[r²SCAN+rVV10] amorphous SiO2 with 4.1 OH per nm², band of the antisymmetric Si-O stretch of O bonded to two Si (one mode per cell) at the reacting site after the step O-H* + SiMe3(NC4H8) → O-SiMe2(NC4H8)* + CH4, 1.5 nm² cell (remark: one small patch, and a learned potential made the glass; the product may have lower forms): mean internuclear distance r of the bonds taking part in the stretch = 1.618 Å, longitudinal Cartesian force constant between the bonded atoms = 26.1 eV/Å²